Computed values

PET-MAD-S 1.6+D3(BJ) (machine-learned potential) run on Ba2 Pt1 Se1 (R-3m) finished: shear modulus (Hill average) = 23.17 GPa, Young's modulus (Hill average) = 58.55 GPa, elastic constant C11 = 68.71 GPa, elastic constant C12 = 22.78 GPa, elastic constant C13 = 30.29 GPa, elastic constant C33 = 67.54 GPa
r2SCAN run on TiGe3O8 (C222) finished: shear modulus (Hill average) = 84.15 GPa, Young's modulus (Hill average) = 221.0 GPa, highest zone-centre vibration of the computed cell = 840.1 cm⁻¹, energy of mixing from TiO2 and GeO2 in the I41/amd structure = 15.78 meV/atom, Poisson's ratio (Hill average) = 0.313, longitudinal speed of sound in a polycrystal = 7.790 km/s
PET-MAD-S 1.6 (machine-learned potential) run on Al2 Ga2 N3 P1 (Pmm2) finished: shear modulus (Hill average) = 90.45 GPa, Young's modulus (Hill average) = 227.7 GPa, Poisson's ratio (Hill average) = 0.259, Vickers hardness (empirical estimate) = 13.66 GPa, longitudinal speed of sound in a polycrystal = 8.009 km/s, transverse speed of sound in a polycrystal = 4.570 km/s
PET-OMat-S (machine-learned potential) run on half-Heusler HfIrBi finished: shear modulus (Hill average) = 54.28 GPa, Young's modulus (Hill average) = 142.7 GPa, elastic constant C11 = 202.1 GPa, elastic constant C12 = 90.79 GPa, elastic constant C44 = 53.38 GPa, Poisson's ratio (Hill average) = 0.314
MACE-MPA-0 (machine-learned potential) run on K2NaBi (F-43m) finished: shear modulus (Hill average) = 7.42 GPa, Young's modulus (Hill average) = 19.30 GPa, elastic constant C11 = 21.47 GPa, elastic constant C12 = 13.47 GPa, elastic constant C44 = 11.21 GPa, Poisson's ratio (Hill average) = 0.301
PBEsol run on Al1 As1 B2 P2 (Imm2) finished: shear modulus (Hill average) = 78.88 GPa, Young's modulus (Hill average) = 194.8 GPa, Poisson's ratio (Hill average) = 0.235, Vickers hardness (empirical estimate) = 11.91 GPa, longitudinal speed of sound in a polycrystal = 8.124 km/s, transverse speed of sound in a polycrystal = 4.784 km/s
PBEsol run on Ga1 La2 Si2 (P4/mbm) finished: shear modulus (Hill average) = 40.67 GPa, Young's modulus (Hill average) = 100.9 GPa, elastic constant C11 = 76.96 GPa, elastic constant C12 = 43.13 GPa, elastic constant C13 = 60.63 GPa, elastic constant C33 = 145.5 GPa
PBEsol run on Pt1 Si1 Ti1 (Pnma) finished: shear modulus (Hill average) = 104.9 GPa, Young's modulus (Hill average) = 268.9 GPa, Poisson's ratio (Hill average) = 0.282, longitudinal speed of sound in a polycrystal = 5.789 km/s, transverse speed of sound in a polycrystal = 3.188 km/s, elastic Debye temperature = 433.4 K
SevenNet-0 (machine-learned potential) run on Co1 Ni2 (I4/mmm) finished: shear modulus (Hill average) = 72.78 GPa, Young's modulus (Hill average) = 194.7 GPa, elastic constant C11 = 316.2 GPa, elastic constant C12 = 111.5 GPa, elastic constant C13 = 171.3 GPa, elastic constant C33 = 258.3 GPa
PET-OMAD-S (machine-learned potential) run on N1 Ti1 finished: shear modulus (Hill average) = 166.3 GPa, Young's modulus (Hill average) = 417.1 GPa, elastic constant C11 = 594.8 GPa, elastic constant C12 = 126.8 GPa, elastic constant C44 = 131.9 GPa, Poisson's ratio (Hill average) = 0.254 [experimental value: shear modulus 192 GPa (cubic), Young's modulus 440 GPa, C11 625 GPa (cubic), C12 165 GPa (cubic), C44 163 GPa (cubic), Poisson's ratio 0.222 (ceramic, hot isostatically pressed at 180 MPa, about 99.3% dense, vibrating discs)]
PET-OMAD-S (machine-learned potential) run on Cu2 Ga1 In1 Se2 Te2 (P1) finished: shear modulus (Hill average) = 21.86 GPa, Young's modulus (Hill average) = 58.04 GPa, Poisson's ratio (Hill average) = 0.328, longitudinal speed of sound in a polycrystal = 3.794 km/s, transverse speed of sound in a polycrystal = 1.921 km/s, elastic Debye temperature = 218.1 K
SevenNet-l3i5 (machine-learned potential) run on Bi4 Hg1 Si2 Zn1 (I-4) finished: shear modulus (Hill average) = 8.79 GPa, Young's modulus (Hill average) = 24.43 GPa, elastic constant C11 = 45.52 GPa, elastic constant C12 = 35.46 GPa, elastic constant C13 = 31.93 GPa, elastic constant C33 = 43.71 GPa